SnGeO3 in P21/c; r2SCAN+rVV10; V/N 17.5 Å³/atom
MgCdSeS in P3m1; GW (G0W0 from r2SCAN); theoretical bandgap energy 2.95 eV
BaRu2BP in I4mm; r²SCAN; Ru–B nearest-neighbor distance 2.12 Å; Ru–P nearest-neighbor distance 2.28 Å; Ba–P nearest-neighbor distance 3.44 Å
Cs2TiI2Cl4 in I4/mmm; r2SCAN+rVV10; DOS effective mass m_d* of the conduction band 6.2 m₀; effective density of states in the conduction band at 300 K 3.9e+20 per cm³; spacing of the two lowest CBs 0.00 eV; hole effective mass m_h* 1.5 m₀; hole DOS effective mass 2.8 m₀; effective density of states in the valence band at 300 K 1.2e+20 per cm³
Ba2Pd6PtP in C2/m; r²SCAN; reflectivity at 450 nm 50 %; reflectivity at 550 nm 51 %; reflectivity at 633 nm 51 %; reflectivity at 650 nm 51 %
MnSi(BO3)2 in R-3; r2SCAN+U; elastic tensor component C15 -7.2 GPa
ScAs3O9 in Cc; HSE; theoretical bandgap energy 5.40 eV
Mn2Rh3Si in Cmmm; r²SCAN; elastic tensor component C44 103 GPa; elastic tensor component C55 103 GPa; elastic tensor component C66 85.8 GPa
V2Mn2Co2GeSi in P-4m2; r²SCAN; net spin moment 0.25 μB per atom
Sn2(PO4)2(SO4) in Cc; r2SCAN shifted to the HSE06 gap; refractive index (589 nm, nearly ⊥ bc plane) 1.61; index of refraction along b at a wavelength of 589 nm 1.62; refractive index at 9° from [001] at a wavelength of 589 nm 1.62
ThTe2At2 in C2/m; r2SCAN+rVV10; Bader partial charge averaged over Th sites 2.00 e; Bader partial charge averaged over Te sites -0.46 e; Bader partial charge averaged over At sites -0.54 e
GaAl5 in P-3m1; r²SCAN; absorptive part ε_2 of the interband dielectric function averaged from 800 to 2500 nm 60